At the vdW-DF2 level, a (110)-oriented cubic BNbO₄ surface (F4̄3m, No. 216) (slab thickness = 13.4 Å) shows a CBM depth below vacuum of 5.40 eV.

At the MACE-MPA-0 (machine-learned potential) level, the (100) surface of MgZnO2 (Pmma) (19.1 Å film) shows a specific surface energy of 0.70 J/m^2.